Calculated properties

- Pd₈Ge₂As (Immm): DFT-r2SCAN interband contribution to ε2 at 3 eV 11, interband contribution to ε2 at 5 eV 6.5
- ZrTi₂Ru (Immm): DFT-r2SCAN interband contribution to ε2 at 3 eV 17, interband contribution to ε2 at 5 eV 11
- Th₂ScNi₂ (P4/mbm): DFT-r2SCAN interband contribution to ε2 at 0.5 eV 94, interband contribution to ε2 at 0.75 eV 64, interband contribution to ε2 at 1 eV 54, interband contribution to ε2 at 1.25 eV 45, interband contribution to ε2 at 1.5 eV 32, interband contribution to ε2 at 2 eV 23
- SrPd₉Pt₃ (C2/m): DFT-r2SCAN interband contribution to ε2 at 3 eV 11, interband contribution to ε2 at 5 eV 5.3
- ScHf₃Zr₂ (P6̄2m): DFT-r2SCAN interband contribution to ε2 at 0.5 eV 41, interband contribution to ε2 at 0.75 eV 48, interband contribution to ε2 at 1 eV 44, interband contribution to ε2 at 1.25 eV 32, interband contribution to ε2 at 1.5 eV 25, interband contribution to ε2 at 2 eV 24
- CaRuAsF (P4/nmm): DFT-r2SCAN interband contribution to ε2 at 3 eV 8.5, interband contribution to ε2 at 5 eV 4.2
- FeNiRuGe (F4̄3m): DFT-r2SCAN interband contribution to ε2 at 0.5 eV 33, interband contribution to ε2 at 0.75 eV 16, interband contribution to ε2 at 1 eV 15, interband contribution to ε2 at 1.25 eV 13, interband contribution to ε2 at 1.5 eV 14, interband contribution to ε2 at 2 eV 22
- MgRuAs (P-62m): DFT-r2SCAN interband contribution to ε2 at 0.5 eV 62, interband contribution to ε2 at 0.75 eV 23, interband contribution to ε2 at 1 eV 19, interband contribution to ε2 at 1.25 eV 23, interband contribution to ε2 at 1.5 eV 21, interband contribution to ε2 at 2 eV 16